| formula | space group | system | method | remark | result |
|---|---|---|---|---|---|
| orthorhombic Rb2PtSe2 | Immm, No. 71 | - | r2SCAN | - | D_calc 5.889 g/cc; mean nearest-neighbor separation 2.893 Å; unit-cell parameter a 3.797 Å; b 7.641 Å; c-axis lattice parameter 10.18 Å; mean bond length between the Se site and its 2 nearest neighbours 2.498 Å |
| rhombohedral Na2PbSnCl6 | R3, No. 146 | uniaxially strained by -3% along [0001] | PBEsol | without LO-TO splitting | highest phonon wavenumber at q = 0 (without LO–TO splitting) 228 1/cm |